optB88-vdW gives MnNi₅ (P6̄2m) (remark: doubtful: it includes the strain energy of another functional's geometry) a formation enthalpy of -0.04 eV per atom.
HSE06 predicts that a neutral Pd antisite on the Al site (Pd_Al) in Pd₄In₃Al (P4/mmm) (calculated in a cell of 32 atoms) has an electronic density of states near the Fermi level (within about 0.4 eV) of 0.282 states/eV per atom.
r2SCAN gives Ga₃AlP₃As (Pm) a Debye temperature from elastic constants of 436.6 K.
r2SCAN gives a (100)-oriented surface of NbFeNiGa (I4̄m2) (3.8 Å thick layer) an electronic density of states near the Fermi level (within about 0.2 eV) of 0.697 states/eV per atom.
BEEF-vdW predicts that a Bi atom occupying a Te lattice site (Bi_Te) (site 5 of 5) in Be₃Zn₃SeTe₅ (P3m1) (on 1 of 15 sublattice sites) has a substitution energy E_sub of 1.76 eV.
PBEsol predicts that W₃Nb₃Pt₂ (P4̄m2) has a V/N of 16.1 Å³ per atom.
HSE06 predicts that IrAl₃ (P6₃/mmc) has an electronic density of states near the Fermi level (within about 0.4 eV) of 0.174 states/eV per atom.
r2SCAN+D3(BJ) predicts that a neutral In vacancy (V_In) in YInSe₃ (P3m1) (calculated in a cell of 35 atoms) (remark: doubtful) has a net spin magnetic moment per cell of 0.250 μ_B and a maximum atom-resolved spin moment of 0.085 μ_B.